First-principles data

r2SCAN predicts that NdRu3B2 (space group P6/mmm, hexagonal) has a ⟨V_Bader⟩(Nd) of 17.0 Å^3, a ⟨V_Bader⟩(Ru) of 15.7 Å^3 and a ⟨V_Bader⟩(B) of 8.1 Å^3.
r2SCAN+rVV10 predicts that Ni5AsSe2 (space group I4/mmm, tetragonal) has a saturation magnetic polarisation J_s of 0.087 T and a spin polarization ratio at the Fermi level of -24 %.